{"compound": "rearranged form of bare monoclinic HfO2(001)", "system": "recoil ejection of Hf from the surface, PKA: Hf with 5 Hf–O bonds to the surface, depth from topmost atom: 0.92 Å, E_PKA = 15.09 eV, direction: outward normal, cell: 1.06 nm², temperature: 0 K, one trajectory", "method": "r²SCAN molecular dynamics", "remark": "may be off, as the trajectory didn't conserve energy well", "force pulling the Hf back (at 14.41 fs) [eV/Å]": 5.34, "force pulling the Hf back (at 26.91 fs) [eV/Å]": 4.86, "force pulling the Hf back (at 43.64 fs) [eV/Å]": 3.36, "force pulling the Hf back (at 61.62 fs) [eV/Å]": 4.11, "force pulling the Hf back (at 79.62 fs) [eV/Å]": 4.69, "force pulling the Hf back (at 104.89 fs) [eV/Å]": 3.99}